Simulation summary

Pb2FeMoO6 [Fm-3m]; WC; net spin moment: 0.4 μ_B/atom